Calculated properties

gaseous YI3 (name: yttrium triiodide) was studied in G0W0@ωB97X-D3(BJ)//ωB97X-D3(BJ) (remark: not checked against measurements), where its vertical ionization energy from occupied level 1 (counted from the HOMO, degenerate levels as one) equals 9.7 eV, its vertical ionization energy from occupied level 2 (counted from the HOMO, degenerate levels as one) equals 10.2 eV, its vertical ionization energy from occupied level 3 (counted from the HOMO, degenerate levels as one) equals 10.8 eV, its vertical ionization energy from occupied level 4 (counted from the HOMO, degenerate levels as one) equals 11.4 eV, its vertical ionization energy from occupied level 5 (counted from the HOMO, degenerate levels as one) equals 20.6 eV and its vertical ionization energy from occupied level 6 (counted from the HOMO, degenerate levels as one) equals 34.0 eV.